Task: estimate the HSE06-D3(BJ)//r2SCAN+rVV10 result for the etch step (*O)HfF3 + HF(g) + H2O(g) → *OH + HfF4(g) + H2O(g) (HF breaking the last Hf-O back bond, with H2O as the proton's relay; once the site has reacted with 2 HF; Hf in place of the reacting Si atom; the site also has a dative bond to *OH) on (101) surface of α-cristobalite SiO2 with a single-silanol density of 4.9 nm⁻² (lateral cell size: 1.63 nm²) (remark: r2SCAN+rVV10 missed its lab check on barriers; a barrierless path may exist; a higher saddle may lie on the way; the reference surface relaxed to a lower form; the saddle covers only a later part of the step).
Answer: forward barrier from the adsorbed state 0.64 eV

Task: estimate the RPBE//r2SCAN+rVV10 result for the etch step (*Ge)2(*GeCl)GeCl + HF(g) → (*Ge)2GeClF + *GeHCl (HF breaking the Ge-Ge dimer bond) on Ge(100)(2×1) with two Cl atoms per dimer (one on each Ge) (lateral cell size: 1.28 nm²) (remark: r2SCAN+rVV10 missed its lab check on barriers).
Answer: forward barrier from the adsorbed state 1.55 eV